DFT results

the C54 TiSi2 (131) twin boundary with Mg substituting for Ti (areal solute density 1.37 atoms/nm², lattice parameters ordered a < b < c) was studied in RPBE (remark: not checked against measurements), where its segregation energy from the same sort of site in bulk TiSi2 (negative if bound) (most stable site) equals -0.48 eV.